DFT results

1. V25O32 (P1): r2SCAN+U highest magnetic moment on any atom 2.12 Bohr magnetons, saturation magnetisation μ_0M_s 0.00 T, energy advantage of parallel spin alignment over the best alternative arrangement -125 meV per magnetic atom
2. Ca3YZn4 (P4/mmm, tetragonal): r²SCAN calculated energy gap 0.00 eV
3. Nb2AuAl3 (P6_3/mmc, hexagonal): r²SCAN cell volume per atom 16.0 Å^3/atom
4. Cr (Im-3m), (110) surface: r²SCAN E_vac − E_F 4.67 eV; vs observed: Cr (Im-3m): work function 4.6 eV (clean surface)
5. ZrNbGa (P6_3/mmc, hexagonal), spin-orbit: if heavy: anisotropic Eliashberg theory in r2SCAN superconducting transition temperature from anisotropic Eliashberg theory in r2SCAN, including any correction for spin-orbit coupling 0.0 K
6. 2H-LiNbS2, temperature: 300: Boltzmann equation in the hybrid HSE06 mean phonon thermal conductivity at 300 K from Boltzmann transport with the HSE06 hybrid functional 14.72 W/(m K), smallest eigenvalue of κ_lat (HSE06, phonon BTE, T = 300 K) 2.59 W/(m K), max-to-min anisotropy ratio of the phonon thermal conductivity at 300 K from HSE06 BTE calculations 8.03, mean frequency-normalised phonon linewidth at 300 K from HSE06 Boltzmann transport 1.40 %, κ_C/(κ_P + κ_C) at 300 K (phonon BTE, HSE06) 1.00 %
7. Sc4C5 (Pbam): r²SCAN cell volume per atom 12.8 Å^3/atom
8. HfGeO4 (I41/a): HSE06 HSE06 lattice thermal conductivity along the most conductive direction at 300 K 13.75 W/(m K)
9. Hf2GaN (P63/mmc), (10-11) surface: r2SCAN+rVV10 E_vac − E_F 3.98 eV
10. Cu3NbTe2Se2 (Cmm2, orthorhombic): strained cells' stresses (r2SCAN) longitudinal elastic constant c_l (input to AMSET) 69 GPa
11. Ca2Al3Sn (Cm, monoclinic): r²SCAN magnetic moment per atom 0.00 Bohr magnetons per atom
12. Li5MoBr8 (Cmmm, orthorhombic): r2SCAN+U calculated density 3.85 g/cm³, energy above the convex hull of competing phases 0 meV per atom
13. Sc4SiTe3 (P2/c, monoclinic): r2SCAN+rVV10, with independent particles extinction coefficient κ of the film at a wavelength of 365 nm 1.61, film refractive index at 365 nm 2.84
14. Mg4ZnTe5 (R3m, rhombohedral): r2SCAN+rVV10 G 15 GPa, elastic modulus 39 GPa
15. Ti2V2C3 (C2/m, monoclinic): r²SCAN ratio of the second-largest to the largest principal plasma energy 0.82, fraction of incident solar radiation absorbed by a flat surface 47 %, luminous transmittance in daylight (10 nm film) 27 %, plasmonic quality factor −ε_1/ε_2 at 633 nm 0.00, R at 633 nm 51 %, 633 nm reflectivity contrast between light polarizations 2 points
16. Ca2MgWO6 (10-1) (P2_1/c, monoclinic): r²SCAN specific surface energy 1.29 J/m²